vapor-phase elimination of atomic Br from TaBr4 to give TaBr3 by PBE0-D3(BJ)//ωB97X-D3(BJ) (remark: not checked against measurements; a ground state's spin is unsure) -> bond dissociation energy (BDE) at 0 K 3.84 eV
Ru(EtCp)2 adsorbed on amorphous Si3N4 with 4.3 NH2 and 4.3 NH per nm², molecularly adsorbed at 0.86 per nm² by RPBE-D3//r²SCAN+rVV10 (remark: not checked against measurements; one small patch, and a learned potential made the glass; the surface is metastable, as it has a lower form) -> adsorption energy, defined as E(adsorbate/surface) − E(surface) − E(free adsorbate) -0.97 eV
previously adsorbate-free (110) face of rutile-structure TiO2 in which 2 fluorine atoms take the place of each of 2.6 oxygen atoms per nm², 1.15 nm² surface cell by HSE06//r²SCAN+rVV10 (remark: sensitive to the slab's thickness) -> vacuum level shift relative to the unmodified surface, referenced to the electrostatic potential deep in the slab 0.94 eV
EtOH adsorbed on TiN(111), with a full layer of O in the places of the next N, and H on one O in three, molecularly adsorbed at 1.08 per nm² by r²SCAN+rVV10 (remark: an idealized termination) -> q_ads (Bader, net) 0.03 e, ΔΦ 0.02 eV
reaction GeCl3(NSi2H6)(g) + e⁻ → GeCl3⁻(g) + NSi2H6(g) by PBE0-D3(BJ)//ωB97X-D3(BJ) (remark: not checked against measurements) -> minimum energy thermochemically required for the reaction at 0 K -0.06 eV
gas-phase reaction Ni(CH2CHCH2)Cp → NiCp + CH2CHCH2 by a collision-limit estimate on PBE0-D3(BJ) with Lindemann falloff (remark: not checked against measurements) -> log10 of the upper-bound rate coefficient in s⁻¹ (300 °C, 100 Pa N2 buffer gas) -5.9
reaction Cu(P(CH3)3)(Cp)* → Cu(cyclo[CCHCHCHCH])(P(CH3)3)* + H* on Al-terminated θ-CuAl2(001) by harmonic transition-state theory on rev-vdW-DF2 (remark: this method missed its lab check on barriers) -> decadic logarithm of the forward rate coefficient in s⁻¹ at 200 °C 3.6, decadic logarithm of the forward rate coefficient in s⁻¹ at 300 °C 5.3, decadic logarithm of the forward rate coefficient in s⁻¹ at 400 °C 6.5, log10 of the reverse rate coefficient in s⁻¹ per surface site at 300 °C, for unit coverages of the reacting species 3.0, log10 of the reaction probability per gas-surface collision at 300 °C 0.0
O at an interstitial site in amorphous In-Zn oxide (In:Zn = 2:1 at. ratio), at a site where it rests at charge 0 as a peroxide ion, with O bonded to In at 2.21 Å, In at 2.27 Å, In at 2.27 Å, and O bonded to In at 2.09 Å, In at 2.36 Å, In at 2.64 Å, Fermi level at the conduction band minimum, against ½O2 by HISS (remark: a learned potential made the glass; not checked against measurements, and a related check on crystals missed; a single hole may be bound too weakly; one site in one model) -> formation energy of the defect in the -1 charge state 0.23 eV
SiH4 adsorbed on amorphous Al2O3 with 7.2 F per nm², coverage 0.90 per nm², intact by rev-vdW-DF2//r²SCAN+rVV10 (remark: not checked against measurements; one small patch, and a learned potential made the glass; the surface is metastable, as it has a lower form) -> adsorption energy, defined as E(adsorbate/surface) − E(surface) − E(free adsorbate) -0.40 eV
amorphous InGaZnO4 of low density (5.53 g/cm³), In atom (with a share of the trapped electrons; neighbours O at 2.17, 2.23, 2.29 and 2.30 Å; nearest metal Zn at 3.01 Å; 4.04 Å from the defect) at interstitial H (charge -1; as a hydroxyl; nearest metals Ga at 2.3 Å, Zn at 2.4 Å, Zn at 2.7 Å, Ga at 2.8 Å and In at 2.9 Å) by HSE06 on r²SCAN geometries (remark: such values missed their lab check, which had only other elements; a learned potential made the glass; metals trap two of the electrons, and in HSE06 such forms are almost never as stable as charge +1; the sign means little, as η is near 1) -> indium-115 quadrupolar coupling C_Q -272 MHz, asymmetry parameter η of the electric field gradient tensor 0.96
gas-phase dissociative ionization e⁻ + SiH2(NHtBu)2 → SiH2(NHtBu)⁺ + NHtBu + 2 e⁻ by PBE0-D3(BJ)//ωB97X-D3(BJ) (remark: not checked against measurements) -> minimum energy thermochemically required for the reaction at 0 K 10.36 eV
gas-phase dissociative electron attachment e⁻ + 2-C5F8 → CF3CCCF2CF2⁻ (rearranged) + F, parent molecule: octafluoro-2-pentyne by B2GP-PLYP-D3(BJ)//ωB97X-D3(BJ) (remark: not checked against measurements) -> minimum energy thermochemically required for the reaction at 0 K 2.53 eV
CH2NH on the Si-terminated (10-12) surface of NbSi2 by detailed balance with unit sticking on rev-vdW-DF2 (remark: this method missed its lab check on binding energies) -> log10 of the rate constant for desorption in s⁻¹ at 200 °C -1.7, log10 of the rate constant for desorption in s⁻¹ at 300 °C 1.7, log10 of the rate constant for desorption in s⁻¹ at 400 °C 4.1
gas-phase ion-pair formation e⁻ + SiH3(SMe) → SiH2(SMe)⁺ + H⁻ + e⁻ by PBE0-D3(BJ)//ωB97X-D3(BJ) (remark: not checked against measurements) -> minimum energy thermochemically required for the reaction at 0 K 10.05 eV
amorphous Si40O40N18C10H14 cell representing SiOCN with 11 at.% H, one NH3 molecule, bottleneck of one simulation box, ring composition Si10N3O7, nearest atom of the unperturbed glass 2.12 Å from the center, minimum guest–host separation r(H···H) = 1.96 Å by transition-state theory on r²SCAN+rVV10 (remark: not checked against measurements; the glass is a bond-switching model; may hold only below about 10^1 Pa; uncertain by an order of magnitude or more; a real film may be far more permeable) -> cell-specific log10 permeability (mol/(m s Pa), dilute gas, T = 25 °C) -12.3
H3PO4-assisted aqueous Si–N bond hydrolysis at Si(OH)2-NH in the cyclic silicon nitride cluster model Si(OH)2NH(SiH2NH)2, 1 M etchant plus 3 more explicit water molecules, associative channel, second alternative to the lowest channel identified by ωB97M-V/C-PCM//B3LYP-D4 (remark: this method missed its lab check; ωB97M-V's Si-N barriers are far below those from measured etch rates) -> Gibbs free energy barrier at 25 °C (largest rise from the reactants or any preceding minimum) 46.3 kJ mol⁻¹
gas-phase dissociation RuCpH → RuCp + H by PBE0-D3(BJ)//ωB97X-D3(BJ) (remark: not checked against measurements) -> bond dissociation energy (BDE) at 0 K 3.08 eV
titanium-doped ZrO2 in the polar Pca2_1 phase, Ti on 12.5% of cation sites, no applied stress, Zr28Ti4O64 quasirandom supercell (one configuration), homogeneous reversal via polar-spacer layer interchange by r²SCAN (remark: the same calculation in r2SCAN+rVV10 missed its lab check; another path to the same state is lower; real films switch at far lower fields) -> intrinsic coercive field for forward switching, from the steepest slope of the energy path 6.2 MV/cm, intrinsic coercive field from max. dE/dP along the path, backward switching 7.9 MV/cm
substitutional fluorine impurity (F_O) in an amorphous oxide of In and Ga in the atomic ratio 1:1, at an O site originally bonded to Ga at 1.82 Å, In at 2.03 Å, Ga at 2.11 Å, Fermi level at the conduction band minimum, against ½F2 and ½O2 by HISS (remark: a learned potential made the glass; not checked against measurements; one site in one model; the ion has left its site, so it's more like an interstitial near a neutral vacancy; includes a lasting rearrangement of the glass) -> formation energy of the defect in the -1 charge state -0.34 eV
rearranged form of amorphous SiO2 with F, one impact of a neutral 15 eV Ar atom, incidence along the surface normal, impact parameter 0.56 Å with respect to F at 1.4 Å depth and 0.92 Å with respect to Si at 2.3 Å depth, surface temperature 0 K, depth counted downward from the top host atom by r²SCAN molecular dynamics (remark: one trajectory, not a mean; a learned potential made the glass) -> distance from the impinging particle to its closest neighbor after 1.3 fs of simulation time 3.27 Å, distance from the impinging particle to its closest neighbor after 8.9 fs of simulation time 2.63 Å, distance from the impinging particle to its closest neighbor after 16.7 fs of simulation time 2.03 Å, distance from the impinging particle to its closest neighbor after 23.8 fs of simulation time 1.75 Å, distance from the impinging particle to its closest neighbor after 27.8 fs of simulation time 1.83 Å, distance from the impinging particle to its closest neighbor after 47.5 fs of simulation time 2.10 Å
adsorbed layer of F atoms on Mo(321), surface cell area 1.11 nm² by rev-vdW-DF2 -> φ (coverage 7.2 nm⁻²) 5.60 eV, Δq_Bader per adsorbate (mean, negative for electron gain) at 7.2 nm⁻² -0.67 e, φ (coverage 10.8 nm⁻²) 5.55 eV, Δq_Bader per adsorbate (mean, negative for electron gain) at 10.8 nm⁻² -0.68 e, φ (coverage 16.2 nm⁻²) 6.34 eV, Δq_Bader per adsorbate (mean, negative for electron gain) at 16.2 nm⁻² -0.64 e
*AlH(CH3)2Br → *AlH(CH3)2 + *Br on the Al/Sc-terminated Al3Sc(111) facet by harmonic transition-state theory on optB88-vdW//rev-vdW-DF2 (remark: the same calculation in rev-vdW-DF2 missed its lab check on barriers; no saddle, as the path falls straight to the products) -> decadic logarithm of the forward rate coefficient in s⁻¹ at 200 °C 11.1, decadic logarithm of the forward rate coefficient in s⁻¹ at 300 °C 11.2, decadic logarithm of the forward rate coefficient in s⁻¹ at 400 °C 11.3, log10 of the reverse rate coefficient in s⁻¹ per surface site at 300 °C, for unit coverages of the reacting species 10.1
wurtzite-structure ZnO with 33.3% of its cation sites occupied by Ca, fully relaxed, one Zn32Ca16O48 SQS, uniform switching through the layered hexagonal (P6_3/mmc) structure by LDA (remark: not checked against measurements) -> polarization reversal barrier 54.5 meV per formula unit, ΔE(reversed − initial), same dopant site occupancy -1.1 meV per formula unit, Psp (half the switching charge along c) 67.5 μC cm⁻²
van der Waals stack of 4 WSe2 layers ordered AbA, BcB, CaC, AbA from the bottom up, site letters run upward through the stack, cations lowercase and anions uppercase by rev-vdW-DF2 with spin-orbit coupling (remark: not checked against measurements) -> share of the CBM partial charge density in layer 1 from the bottom 31 %, share of the CBM partial charge density in layer 2 from the bottom 41 %, share of the CBM partial charge density in layer 3 from the bottom 22 %, share of the CBM partial charge density in layer 4 from the bottom 6 %